HSE06 gives a pair made of Cd replacing Ga and Ge replacing Ga in wurtzite GaN (charge +1, spin 1/2, about C1 symmetry, nucleus: Ga with 4 N at 1.93 to 1.97 Å, 5.16 Å from the atom with the most spin) a quadrupole coupling eQVzz/h of ⁶⁹Ga of 4.19 MHz, a field-gradient asymmetry η of 0.32, a net spin on the atom (in its Voronoi cell) of 0.002 electrons, a net s spin on the atom (in its PAW sphere) of -0.001 electrons, a net p spin on the atom (in its PAW sphere) of 0.002 electrons and a net d spin on the atom (in its PAW sphere) of 0.002 electrons.